{"formula": "SnAgSc", "sg": "F-43m", "xc": "r2SCAN", "sunlight absorbed by an opaque piece [%]": 51, "daylight through a 10 nm film [%]": 20, "mean interband ε2 from 800 to 2500 nm": 10}
{"formula": "GdPtBi", "sg": "F-43m", "xc": "r2SCAN+rVV10", "sunlight absorbed by an opaque piece [%]": 54, "daylight through a 10 nm film [%]": 20, "mean interband ε2 from 800 to 2500 nm": 11}
{"formula": "Cs2Au3Tl", "sg": "Pmma", "xc": "r2SCAN", "sunlight absorbed by an opaque piece [%]": 52, "daylight through a 10 nm film [%]": 30, "width of hyperbolic range [eV]": 0.00, "mean interband ε2 from 800 to 2500 nm": 16}
{"formula": "PbFCl-type EuOCl", "sg": "P4/nmm", "xc": "r2SCAN", "sunlight absorbed by an opaque piece [%]": 87, "daylight through a 10 nm film [%]": 85, "width of hyperbolic range [eV]": 0.00, "mean interband ε2 from 800 to 2500 nm": 2.2}
{"formula": "SrScSn", "sg": "P4/nmm", "xc": "r2SCAN", "sunlight absorbed by an opaque piece [%]": 59, "daylight through a 10 nm film [%]": 31, "width of hyperbolic range [eV]": 0.00, "mean interband ε2 from 800 to 2500 nm": 9.2}
{"formula": "CaWB4", "sg": "Pbam", "xc": "r2SCAN", "sunlight absorbed by an opaque piece [%]": 55, "daylight through a 10 nm film [%]": 26, "width of hyperbolic range [eV]": 0.00, "mean interband ε2 from 800 to 2500 nm": 17}
{"formula": "PtMgBa2O6", "sg": "Fm-3m", "xc": "r2SCAN", "sunlight absorbed by an opaque piece [%]": 78, "daylight through a 10 nm film [%]": 85, "mean interband ε2 from 800 to 2500 nm": 4.8}
{"formula": "La4AuGeN", "sg": "Cmcm", "xc": "r2SCAN", "sunlight absorbed by an opaque piece [%]": 51, "daylight through a 10 nm film [%]": 33, "width of hyperbolic range [eV]": 0.00, "mean interband ε2 from 800 to 2500 nm": 28}
{"formula": "SrMg5Sn3", "sg": "Cmcm", "xc": "r2SCAN", "sunlight absorbed by an opaque piece [%]": 46, "daylight through a 10 nm film [%]": 12, "width of hyperbolic range [eV]": 0.00, "mean interband ε2 from 800 to 2500 nm": 7.8}
{"formula": "BaCa2Ge2", "sg": "P21/m", "xc": "r2SCAN", "sunlight absorbed by an opaque piece [%]": 57, "daylight through a 10 nm film [%]": 24, "width of hyperbolic range [eV]": 0.22, "mean interband ε2 from 800 to 2500 nm": 4.1}
{"formula": "PbYb3O", "sg": "Pm-3m", "xc": "r2SCAN", "sunlight absorbed by an opaque piece [%]": 56, "daylight through a 10 nm film [%]": 35, "mean interband ε2 from 800 to 2500 nm": 18}
{"formula": "Zn2YbP2", "sg": "P-3m1", "xc": "r2SCAN", "sunlight absorbed by an opaque piece [%]": 66, "daylight through a 10 nm film [%]": 52, "width of hyperbolic range [eV]": 0.00, "mean interband ε2 from 800 to 2500 nm": 6.5}
{"formula": "Sr2Pd6AlP", "sg": "R-3m", "xc": "r2SCAN", "sunlight absorbed by an opaque piece [%]": 45, "daylight through a 10 nm film [%]": 30, "width of hyperbolic range [eV]": 0.00, "mean interband ε2 from 800 to 2500 nm": 37}
{"formula": "GaPd6Sr2As", "sg": "R-3m", "xc": "r2SCAN", "sunlight absorbed by an opaque piece [%]": 46, "daylight through a 10 nm film [%]": 29, "width of hyperbolic range [eV]": 0.00, "mean interband ε2 from 800 to 2500 nm": 36}
{"formula": "SrAs2", "sg": "P2_1/m", "xc": "r2SCAN+rVV10", "sunlight absorbed by an opaque piece [%]": 63, "daylight through a 10 nm film [%]": 39, "width of hyperbolic range [eV]": 0.00, "mean interband ε2 from 800 to 2500 nm": 7.1}
{"formula": "Ni3Sr4C5", "sg": "C2/m", "xc": "r2SCAN", "sunlight absorbed by an opaque piece [%]": 64, "daylight through a 10 nm film [%]": 45, "width of hyperbolic range [eV]": 0.00, "mean interband ε2 from 800 to 2500 nm": 13}
{"formula": "SbP5", "sg": "P21/m", "xc": "r2SCAN", "sunlight absorbed by an opaque piece [%]": 54, "daylight through a 10 nm film [%]": 21, "width of hyperbolic range [eV]": 0.00, "mean interband ε2 from 800 to 2500 nm": 6.4}
{"formula": "BiIn", "sg": "P6_3mc", "xc": "r2SCAN+rVV10", "sunlight absorbed by an opaque piece [%]": 54, "daylight through a 10 nm film [%]": 20, "width of hyperbolic range [eV]": 0.00, "mean interband ε2 from 800 to 2500 nm": 7.7}
{"formula": "Zr2Ba2O5", "sg": "Imma", "xc": "r2SCAN", "sunlight absorbed by an opaque piece [%]": 82, "daylight through a 10 nm film [%]": 82, "width of hyperbolic range [eV]": 0.00, "mean interband ε2 from 800 to 2500 nm": 4.4}
{"formula": "IrCa4O6", "sg": "R-3c", "xc": "r2SCAN", "sunlight absorbed by an opaque piece [%]": 85, "daylight through a 10 nm film [%]": 86, "mean interband ε2 from 800 to 2500 nm": 1.6}
{"formula": "CuAgSe2", "sg": "C2/m", "xc": "r2SCAN", "sunlight absorbed by an opaque piece [%]": 49, "daylight through a 10 nm film [%]": 44, "width of hyperbolic range [eV]": 0.50, "mean interband ε2 from 800 to 2500 nm": 24}
{"formula": "Zn2AuCa2As3", "sg": "P6_3/mmc", "xc": "r2SCAN", "sunlight absorbed by an opaque piece [%]": 64, "daylight through a 10 nm film [%]": 36, "width of hyperbolic range [eV]": 0.00, "mean interband ε2 from 800 to 2500 nm": 4.2}
{"formula": "TiIn3Y3Se8", "sg": "R-3m", "xc": "r2SCAN+rVV10", "sunlight absorbed by an opaque piece [%]": 70, "daylight through a 10 nm film [%]": 63, "width of hyperbolic range [eV]": 0.00, "mean interband ε2 from 800 to 2500 nm": 5.0}
{"formula": "Ba2SrGe2", "sg": "Immm", "xc": "r2SCAN", "sunlight absorbed by an opaque piece [%]": 56, "daylight through a 10 nm film [%]": 28, "width of hyperbolic range [eV]": 0.00, "mean interband ε2 from 800 to 2500 nm": 10}
{"formula": "geversite (PtSb2)", "xc": "r2SCAN", "sunlight absorbed by an opaque piece [%]": 45, "daylight through a 10 nm film [%]": 11, "mean interband ε2 from 800 to 2500 nm": 14}
{"formula": "PdSrP", "sg": "P2_13", "xc": "r2SCAN", "sunlight absorbed by an opaque piece [%]": 55, "daylight through a 10 nm film [%]": 36, "mean interband ε2 from 800 to 2500 nm": 26}
{"formula": "La2C2Te", "sg": "C2/c", "xc": "r2SCAN", "sunlight absorbed by an opaque piece [%]": 58, "daylight through a 10 nm film [%]": 54, "width of hyperbolic range [eV]": 0.74, "mean interband ε2 from 800 to 2500 nm": 20}
{"formula": "CuPt-ordered GaInSb2", "xc": "r2SCAN+rVV10", "sunlight absorbed by an opaque piece [%]": 59, "daylight through a 10 nm film [%]": 32, "width of hyperbolic range [eV]": 0.00, "mean interband ε2 from 800 to 2500 nm": 3.1}
{"formula": "Cu3ZnFe4O12", "sg": "Im-3", "xc": "r2SCAN+U", "sunlight absorbed by an opaque piece [%]": 68, "daylight through a 10 nm film [%]": 56, "mean interband ε2 from 800 to 2500 nm": 11}
{"formula": "orthorhombic NiTa2Se5", "xc": "r2SCAN+rVV10", "sunlight absorbed by an opaque piece [%]": 62, "daylight through a 10 nm film [%]": 38, "width of hyperbolic range [eV]": 0.25, "mean interband ε2 from 800 to 2500 nm": 7.6}
{"formula": "Mg2Ca3Sb4", "sg": "C2/m", "xc": "r2SCAN+rVV10", "sunlight absorbed by an opaque piece [%]": 66, "daylight through a 10 nm film [%]": 41, "width of hyperbolic range [eV]": 0.07, "mean interband ε2 from 800 to 2500 nm": 1.8}
{"formula": "Bi3AuBa3", "sg": "Imm2", "xc": "r2SCAN+rVV10", "sunlight absorbed by an opaque piece [%]": 58, "daylight through a 10 nm film [%]": 33, "width of hyperbolic range [eV]": 0.00, "mean interband ε2 from 800 to 2500 nm": 13}